{"compound": "Pb4HfZrSn2O12", "space_group": "Amm2", "system": "-0.5% biaxial strain in the (100) plane", "method": "PET-OMAD-S (machine-learned potential)", "energy relative to the unstrained cell [meV/atom]": 0.601, "mean in-plane stress, positive in tension [GPa]": -1.391}
{"compound": "rhombohedral Y₂Pt₂BiSb", "space_group": "R3m, rhombohedral", "method": "rev-vdW-DF2", "formation energy [eV per atom]": -1.07}
{"compound": "rhombohedral CdCl₂", "space_group": "R3̄m, rhombohedral", "system": "(0001) in-plane biaxial strain of +2%", "experimental value": "unstrained CdCl2 (R-3m): refractive index = 1.714 (at 589 nm, least principal value)", "method": "RPBE+D3", "lowest optical phonon at the zone centre (negative if imaginary) [cm⁻¹]": 110.8, "mean electronic relative permittivity": 3.317, "long-wavelength refractive index (mean over directions)": 1.821, "birefringence (extraordinary less ordinary index)": -0.184}
{"compound": "monoclinic TiSn₂O₆", "space_group": "C2, monoclinic", "method": "DFT-PBEsol", "remark": "doubtful", "hole mass (harmonic mean over directions) [m_e]": 3.534}